Computed values

Compound	Case	Functional	Remark	ion-clamped dielectric constant in the a direction	Electronic dielectric constant ε∞ along b	c-axis electronic dielectric constant
Ruddlesden-Popper Sr4Ti3O10 with 2 K for Sr and 2 Ta for Ti in 2 formula units	lowest arrangement found, stress-free, space group C2, the ideal Ruddlesden-Popper cell's axes a ≤ b	PBEsol on r2SCAN+rVV10 geometries	this method missed its lab check; the Ruddlesden-Popper cell can't hold tilts that may lower it	5.23	5.23	4.78
perovskite-type CaTiO3 with 2 Bi and 1 vacancy, both on the Ca sublattice, per 8 formula units	lowest arrangement found, stress-free, space group Pm, pseudocubic axes a ≤ b ≤ c	DFT-LDA	the same calculation in PBEsol on the r2SCAN+rVV10 structure missed its lab check	6.79	6.61	6.83
(Be, Sb) co-doped anatase TiO2 (1 Be_Ti + 2 Sb_Ti in 16 f.u.)	lowest arrangement found, stress-free, space group P1, the ideal anatase cell's axes a ≤ b	PBEsol on r2SCAN+rVV10 geometries	this method missed its lab check	6.03	5.98	5.70
Ba-site-substituted BaTiO3 in the perovskite structure (1 Cd per 8 f.u.)	stress-free, space group Cm, pseudocubic axes a ≤ b ≤ c	PBEsol on r2SCAN+rVV10 geometries	this method missed its lab check; functionals give different space groups	6.34	6.34	5.64
perovskite BaTiO3 with 1 Y for Ba and 1 Al for Ti in 8 formula units	one quasi-random cell, stress-free, space group Cm, pseudocubic axes a ≤ b ≤ c	PBEsol on r2SCAN+rVV10 geometries	this method missed its lab check	6.00	6.00	5.67
perovskite BaZrO3 with 2 Sc for Zr and 1 O vacancy in 8 formula units	lowest arrangement found, stress-free, space group Amm2, pseudocubic axes a ≤ b ≤ c	DFT-LDA	the same calculation in PBEsol on the r2SCAN+rVV10 structure missed its lab check	4.85	4.85	4.80
perovskite BaZrO3 with 1 Ga substituting for Zr and 1 H interstitial per 8 formula units	lowest arrangement found, stress-free, space group Pm, pseudocubic axes a ≤ b ≤ c	PBEsol on r2SCAN+rVV10 geometries	this method missed its lab check; its symmetry isn't settled	4.87	4.88	4.82
2-formula-unit Ruddlesden–Popper Sr5Ti4O13 cell with 2 Al replacing Ti and 1 vacant O site	lowest arrangement found, stress-free, space group C2, the ideal Ruddlesden-Popper cell's axes a ≤ b	PBEsol on r2SCAN+rVV10 geometries	this method missed its lab check	5.24	5.24	5.10
Ruddlesden-Popper Sr5Ti4O13 with 1 K for Sr and 1 Ta for Ti in 2 formula units	lowest arrangement found, stress-free, space group C2, the ideal Ruddlesden-Popper cell's axes a ≤ b	DFT (PBEsol)	the same calculation in PBEsol on the r2SCAN+rVV10 structure missed its lab check	5.62	5.62	5.22
anatase TiO2 with 1 P for Ti and 1 N for O in 16 formula units	lowest arrangement found, stress-free, space group P1, the ideal anatase cell's axes a ≤ b	DFT-LDA	the same calculation in PBEsol on the r2SCAN+rVV10 structure missed its lab check	6.75	6.39	6.09
Ruddlesden-Popper Sr4Ti3O10 with 2 La for Sr and 2 Sc for Ti in 2 formula units	lowest arrangement found, stress-free, space group P1, the ideal Ruddlesden-Popper cell's axes a ≤ b	PBEsol on r2SCAN+rVV10 geometries	this method missed its lab check; the Ruddlesden-Popper cell can't hold tilts that may lower it	5.28	5.29	5.16
BaTiO3 (perovskite, 8 f.u. cell, 1 Sc in place of Ti, 1 F in place of O)	lowest arrangement found, stress-free, space group Cm, pseudocubic axes a ≤ b ≤ c	PBEsol on r2SCAN+rVV10 geometries	this method missed its lab check	5.71	5.71	5.33
a (111) superlattice of perovskite SrZrO3 and BaZrO3	2 and 2 cation planes in turn, stress-free, space group P-1, pseudocubic axes a ≤ b ≤ c	DFT (PBEsol)	the same calculation in PBEsol on the r2SCAN+rVV10 structure missed its lab check; its symmetry isn't settled	4.80	4.82	4.83
(Ga + V)-doped rutile TiO2 (16-f.u. cell, Ti sites substituted with 1 Ga and 1 V)	lowest arrangement found, stress-free, space group Cm, the ideal rutile cell's axes a ≤ b	DFT-LDA	the same calculation in PBEsol on the r2SCAN+rVV10 structure missed its lab check	7.24	7.24	8.49
(101)-oriented TiO2/SiO2 superlattice in the rutile structure	3 and 1 cation planes in turn, stress-free, space group P21/c, the ideal rutile cell's axes	PBEsol on r2SCAN+rVV10 geometries	this method missed its lab check	6.28	6.42	7.32
CaTiO3 (perovskite, 8 f.u.) with 1 Zn-for-Ti and 2 Ta-for-Ti substitutions	lowest arrangement found, stress-free, space group P1, pseudocubic axes a ≤ b ≤ c	PBEsol on r2SCAN+rVV10 geometries	this method missed its lab check	5.63	5.64	5.50
Ba-doped rock-salt CaO (1 Ba replacing Ca in 16 formula units)	stress-free, space group Im-3m, pseudocubic axes a ≤ b ≤ c	PBEsol on r2SCAN+rVV10 geometries	this method missed its lab check	3.90	3.90	3.90
a (110) superlattice of perovskite BaTiO3 and BaZrO3	2 and 2 cation planes in turn, stress-free, space group Pma2, pseudocubic axes a ≤ b	DFT-LDA	the same calculation in PBEsol on the r2SCAN+rVV10 structure missed its lab check	5.53	5.53	5.17
Be-doped rock-salt CaO (4 Be replacing Ca in 16 formula units)	one quasi-random cell, stress-free, space group P1, pseudocubic axes a ≤ b ≤ c	DFT-LDA	the same calculation in PBEsol on the r2SCAN+rVV10 structure missed its lab check	3.55	3.57	3.54
Ruddlesden-Popper Sr4Sn3O10	stress-free, space group P21/c, the ideal Ruddlesden-Popper cell's axes a ≤ b	DFT-LDA	the same calculation in PBEsol on the r2SCAN+rVV10 structure missed its lab check; the Ruddlesden-Popper cell can't hold tilts that may lower it	4.18	4.18	4.17
BaTiO3 (perovskite, 8 f.u. cell, 4 Nd in place of Ba, 4 Al in place of Ti)	one quasi-random cell, stress-free, space group Cc, pseudocubic axes a ≤ b ≤ c	DFT-LDA	the same calculation in PBEsol on the r2SCAN+rVV10 structure missed its lab check	5.50	5.50	5.42
BaZrO3 (perovskite, 8 f.u.) with 1 Y-for-Zr and 1 Ta-for-Zr substitutions	lowest arrangement found, stress-free, space group P4/m, pseudocubic axes a ≤ b ≤ c	PBEsol on r2SCAN+rVV10 geometries	this method missed its lab check	4.88	4.88	4.92
perovskite SrHfO3 with 1 Bi for Sr and 1 Na for Sr in 8 formula units	lowest arrangement found, stress-free, space group Pm, pseudocubic axes a ≤ b ≤ c	DFT-LDA	the same calculation in PBEsol on the r2SCAN+rVV10 structure missed its lab check; functionals give different space groups	4.70	4.64	4.64